Ni7Mg [Fm-3m], +1% biaxial strain in the (001) plane, other dimensions held by r²SCAN → D(E) averaged from about 0.2 eV below to about 0.2 eV above EF 0.986 states/eV per atom, spin polarization near EF -66.80 %, largest local spin magnetic moment μ_spin 0.766 μ_B
thortveitite-type Sc2Ge2O7, under 9 GPa pressure by GGA-PBEsol → atomic volume 11.7 Å^3/atom
Hf2Pt2Co2ZnGa [P-4m2], +1.5% uniaxial strain along [110] by GGA-PBEsol → calculated band gap 0.00 eV
V3CrP4 [Pm], +2% (001) biaxial strain by vdW-DF-cx → D(E) averaged from about 0.2 eV below to about 0.2 eV above EF 0.557 states/eV per atom
UPt2In [Fm-3m] by r²SCAN (remark: not the ground state) → E_form -0.73 eV per atom
Cs2Te5 [C2/m] by HSE12s → calculated direct band gap 1.359 eV
Cu3AuPd [C2/c], under +1.5% shear between [010] and [100] by HSE → D(E) averaged from about 0.2 eV below to about 0.2 eV above EF 0.226 states/eV per atom
HfVS4 [I-4], AFM stacking of FM (101) layers by r²SCAN → magnetization M 0.00 μB/atom
Ni4Y3Ge4 [Immm] by MACE-MPA-0 (machine-learned potential) (remark: without LO-TO splitting) → maximum zone-center phonon frequency (no LO-TO splitting) 228 cm^-1
CdPd2Y3 [P4/mmm] by GGA-PBEsol → E_form -0.70 eV per atom
AlCo3MoV3 [P-6m2], fixed Ti3MoCo3Al cell by r²SCAN → D(E) averaged from about 0.2 eV below to about 0.2 eV above EF 1.212 states/eV per atom
CFN [I4mm] by r²SCAN+D3(BJ) → E_form -0.11 eV per atom
Y2Sr2O2S3 [C2/m], fixed Sr2Bi2O2S3 cell by HSE → calculated band gap 3.29 eV
alpha-BeO, uniaxial strain ε = -1.2% along [1-100] by HSE → effective mass of electrons 0.58 m_0
NpI3 [P63/m] by r²SCAN (remark: not the ground state; doubtful; without LO-TO splitting) → maximum zone-center phonon frequency (no LO-TO splitting) 117 cm^-1
Bi2CaSr2 [Cmc21], +3% (001) biaxial strain by HSE → calculated band gap 0.31 eV